Calculated properties

AlZnMgCa [F4̄3m, No. 216] | PET-MAD-S 1.6 (machine-learned potential) | bulk modulus 42 GPa